Simulation summary

We ran PBEsol on AlB2-type TaB2 (space group P6/mmm) and found that its resistivity ρ at 300 K is 9.6 uOhm cm. When TaB2 (P6/mmm) is measured, the resistivity is 14 μΩ cm.